Calculated properties

We ran ωB97M(2) with measured sublimation enthalpies on the reaction Ru(dmpd)2(g) + 3 CH3CH(CH3)OH(g) → Ru(s) + 3 CH3C(CH3)O(g) + 7 C2H4(g) (dmpd: 2,4-dimethylpentadienyl) (remark: the same calculation in ωB97M-V missed its lab check) and found that its ΔH_298K for the reaction is 4.68 eV.